Computed values

With harmonic transition-state theory on rev-vdW-DF2, we obtain for cyclo[C(CH$_2$CH$_2$)CHCHCHCH](ads) + O(ads) → cyclo[C(CHCH$_2$)CHCHCHCH](ads) + OH(ads) on Ru(10$\bar{1}$1) (remark: this method missed its lab check on barriers; only an estimate, as no saddle converged) a log10 k$_{fwd}$ (s⁻¹ per site, unit coverages) at 200 °C of 2.6, a log10 k$_{fwd}$ (s⁻¹ per site, unit coverages) at 300 °C of 4.4, a log10 k$_{fwd}$ (s⁻¹ per site, unit coverages) at 400 °C of 5.8 and a lg(k$_{rev}$/s⁻¹) at 300 °C, site-normalised, unit coverages of 2.5.

With harmonic transition-state theory on optB88-vdW//rev-vdW-DF2, we obtain for CH$_3$CHC* → CH$_2$CHC* + H* on Mo(110) (remark: the same calculation in rev-vdW-DF2 missed its lab check on barriers) a log10 of the forward rate constant in s⁻¹ at 200 °C of 9.4, a log10 of the forward rate constant in s⁻¹ at 300 °C of 10.0, a log10 of the forward rate constant in s⁻¹ at 400 °C of 10.4 and a lg(k$_{rev}$/s⁻¹) at 300 °C, site-normalised, unit coverages of 5.5.